DFT results

Formula, Symmetry, System, Method, ΔEf [eV/atom]
AgVP2Se6, P1, -, r2SCAN+rVV10, -0.4
Ir7Cr3, #38, -, r²SCAN, -0.2
Ti4GeC3, #194, -, r²SCAN, -1.0
Sn12Ag3VHf20, #162, -, r²SCAN, -0.3
Ni2HfSi, Pnma, -, r²SCAN, -0.8
W26Ge, #229, spin-paired calculation, r²SCAN, 0.0
MoTaC, #12, -, r²SCAN, -0.4
ordered AgTe0.5S1.5, #9, -, r2SCAN+rVV10, -0.1
thallium carbodiimide, #2, -, r2SCAN+rVV10, 0.1
Ni2BiS, I4/mmm, -, r2SCAN+rVV10, -0.2
Be8Si8Sb15P, C2, -, HSEsol, 0.0
Zr8Ag32OSe31, #8, -, HSEsol, -0.6